First-principles data

compound, symmetry, system, theory, remark, Hf-177 isotropic HFCC [MHz], ¹⁷⁷Hf anisotropic hyperfine parameter b (A∥ = a + 2b) [MHz]
polar orthorhombic HfO₂, Pca2₁, "F substituting for O neighboring Y substituting for Hf, charge +1, spin 1/2, on the O site with 3 Hf at a mean 2.10 Å, about C1 symmetry, nucleus: Hf with 7 O at 2.03 to 2.28 Å, 4.54 Å from the atom with the most spin", DD-PBE0 on HSE06 geometries, the electron may be partly the host's own; the isotropic part lacks core polarization, 2.62, 2.10